Task: estimate the HSE06-D3(BJ)//r2SCAN+rVV10 result for the reaction Al(NH2)3* → Al(NH2)3(g) at the added Al atom (originally bonded to 5 F) on α-AlF3(01-12) + 1 AlF3 (1.92 nm² cell) (remark: not checked against measurements).
Answer: etch product desorption energy 4.95 eV

Task: estimate the rev-vdW-DF2//r2SCAN+rVV10 result for the reaction HfCl2* + 2 F* → Hf vacancy + HfF2Cl2(g) at a top Hf atom (originally bonded to 6 F; already out on the surface, 6.3 Å from its lattice site) on fluorinated m-HfO2(-111) with 18.3 F/nm² (in a rebuilt form of the surface, 1.31 nm² cell) (remark: not checked against measurements; the surface has many rebuilt forms, and lower ones may exist; the surface is metastable, as it has a lower form).
Answer: etch product desorption energy 1.93 eV